Simulation summary

Compound, Symmetry, Case, Functional, Remark, Substitution energy [eV]
Ag₅Pt₇, #10, "Au_Ag (next to 5 Ag and 7 Pt), sublattice concentration 1/10", SOGGA, doubtful: it includes the strain energy of another functional's geometry, -0.08
Zn₂Hg₂S₃Te, #6, "Al_Zn (site 2 of 4), sublattice concentration 1/8", MS0, doubtful: it includes the strain energy of another functional's geometry, -0.21
Cd₂YSbO₆, #146, "P_Sb, sublattice concentration 1/4", DFT (r2SCAN), -, -0.30
silicon(IV) oxide, #122, "Pb_Si, sublattice concentration 1/16", rMS-RPBEl, doubtful: it includes the strain energy of another functional's geometry, 7.46
Ti₂HfGeO₈, #25, "Sb_Ge, sublattice concentration 1/4", vdW-DF3-opt1, doubtful: it includes the strain energy of another functional's geometry, 1.55
yuanjiangite (SnAu), -, "Mg_Sn, sublattice concentration 1/16", DFT (r2SCAN), doubtful, -0.79
moissanite-6H (carborundum), -, "Be_Si (site 3 of 3), sublattice concentration 1/24", SCAN+rVV10, doubtful: it includes the strain energy of another functional's geometry, 3.78
In₂AcRbBr₆, #146, "Hg_In (site 1 of 2), sublattice concentration 1/6", DFT (r2SCAN), -, 1.44
L12 SnPt₃, #221, "Zn_Pt, sublattice concentration 1/24", DFT (LDA), doubtful: it includes the strain energy of another functional's geometry, 0.09
WC-type ruthenium monoboride, -, "Pt_Ru, sublattice concentration 1/18", MACE-MPA-0 (machine-learned potential), -, 0.26
HfCo₂Si₂, #139, "Na_Hf, sublattice concentration 1/5", DFT (r2SCAN), -, 2.66
L12 Ir₃Ti, -, "Zr_Ti, sublattice concentration 1/8", BLYP, doubtful: it includes the strain energy of another functional's geometry, -0.13
Ta7NbN8, C2, "C substituting for N (site 4 of 4), 1 in 24", MACE-MPA-0 (machine-learned potential), -, 1.89
Ni₆SiSb, #123, "Bi_Si, sublattice concentration 1/4", hybrid DFT (HSE06), -, 2.51
1T-platinum ditelluride, -, "Re_Pt, sublattice concentration 1/9", DFT (r2SCAN), doubtful: it includes the strain energy of another functional's geometry, 2.05
AlGa₄P₂Sb₃, #8, "N_P (next to 1 Al and 3 Ga), sublattice concentration 1/6", DFT-PBEsol, doubtful: it includes the strain energy of another functional's geometry, 1.31
Ir₃Zr₅, #193, "Rh_Ir, sublattice concentration 1/12", DFT (r2SCAN), -, 0.41
Bi₄As₂S₃, #164, "Te_S (3-fold site), sublattice concentration 1/12", HSE06+D3(BJ), -, 0.34
L12 Rh₃Ta, #221, "vanadium substitutional on tantalum, sublattice concentration 1/8", PET-OMat-S (machine-learned potential), -, 1.05
Al₇Fe₅La, #5, "Zn_Al (next to 7 Al, 6 Fe and 1 La), sublattice concentration 1/14", hybrid DFT (HSE06), doubtful: it includes the strain energy of another functional's geometry, 0.62
PdScGe, #157, "Pb_Ge (next to 6 Pd and 3 Sc), sublattice concentration 1/9", PET-MAD-S 1.6 (machine-learned potential), -, 1.15
fluorite-type gold dialuminide, -, "Zn_Al, sublattice concentration 1/16", DFT (LDA), doubtful: it includes the strain energy of another functional's geometry, 0.70
Rb₂PoBr₆, #225, "In_Po, sublattice concentration 1/4", DFT (LDA), doubtful: it includes the strain energy of another functional's geometry, -0.64
L12 FeNi₃, #221, "Ga_Fe, sublattice concentration 1/8", r2SCAN+rVV10, -, -0.60